First-principles data

Crystal & Functional & Remark & Result \\
\hline
GaN (0001) covered by Gd$_3$Si$_5$ & DFT (r2SCAN) & - & γ$_{int}$ 0.34 J/m² \\
largely disordered IrSr in contact with a-Al$_2$O$_3$, with 4.5 interfacial O atoms per nm² & DFT (r2SCAN) & a learned potential made the glass; this method failed its lab check & metal gate effective work function 3.253 eV \\